Calculated properties

| compound | space group | functional | volume [Å³/atom] |
|---|---|---|---|
| H4 Si1 | P2₁/c | r2SCAN+D4 | 12.6 |